Calculated properties

According to r2SCAN meta-GGA, TmNi₂Al₃ (P6/mmm, No. 191) has a bulk modulus K of 127 GPa.
At the r2SCAN meta-GGA level, Ti3Mo3B4 (Amm2) shows a bulk modulus K of 254 GPa.
At the r²SCAN+rVV10 level, CaB2C6 (P6/mmm) shows a bulk modulus K of 143 GPa.
At the r2SCAN meta-GGA level, GdCo₂B₆ (Immm, No. 71) shows a bulk modulus K of 238 GPa.
At the r²SCAN+rVV10 level, CsSnSbTe3 (P21/m) shows a bulk modulus K of 20 GPa.
At the r²SCAN+rVV10 level, Sr₃AsP₂ (P6̄2m, No. 189) shows a bulk modulus K of 48 GPa.
At the r2SCAN meta-GGA level, LaAgO₂ (R3̄m, No. 166) shows a bulk modulus K of 99 GPa.
According to r²SCAN+rVV10, KMgSb (P4/nmm) has a bulk modulus K of 27 GPa.
According to r2SCAN meta-GGA, TaRu₅Si₄ (P4/mmm, No. 123) has a bulk modulus K of 276 GPa.
According to r2SCAN meta-GGA, TaPtSi (Pnma, No. 62) has a bulk modulus K of 240 GPa.
At the r²SCAN+U level, CaCu₂V₂O₈ (P1̄, No. 2) shows a bulk modulus K of 75 GPa.
According to r2SCAN meta-GGA, ordered Hg₀.₂₅Zn₀.₇₅Te (Pmn2₁, No. 31) has a bulk modulus K of 47 GPa.
According to r2SCAN meta-GGA, bismuth oxytelluride (Bi₂O₂Te) (I4/mmm, No. 139) has a bulk modulus K of 80 GPa.
At the r²SCAN+rVV10 level, In₂Te₂Se (R3̄m, No. 166) shows a bulk modulus K of 31 GPa.
According to r²SCAN+rVV10, AgGa(SeO₄)₂ (R3̄, No. 148) has a bulk modulus K of 54 GPa.
At the r²SCAN+rVV10 level, Zr₃TaSe₈ (R3̄m, No. 166) shows a bulk modulus K of 37 GPa.
According to r2SCAN meta-GGA, Sr₂ZnInSn₂ (P6₃/mmc, No. 194) has a bulk modulus K of 38 GPa.
At the r2SCAN meta-GGA level, cubic perovskite SrNbO₃ (Pm3̄m, No. 221) shows a bulk modulus K of 190 GPa.
At the r2SCAN meta-GGA level, Cd3Ga2Te6 (C2) shows a bulk modulus K of 32 GPa.
According to r2SCAN meta-GGA, LaNiIO₆ (P312, No. 149) has a bulk modulus K of 135 GPa.
According to r2SCAN meta-GGA, Ag₂InAlSe₄ (I4̄, No. 82) has a bulk modulus K of 54 GPa.
At the r2SCAN meta-GGA level, distrontium rhodate (Sr₂RhO₄) (I4/mmm, No. 139) shows a bulk modulus K of 141 GPa.
According to r2SCAN meta-GGA, sodium orthoplumbate (Na₄PbO₄) (P1̄, No. 2) has a bulk modulus K of 50 GPa.
According to r²SCAN+rVV10, barium triselenide (BaSe₃) (P4̄2₁m, No. 113) has a bulk modulus K of 37 GPa.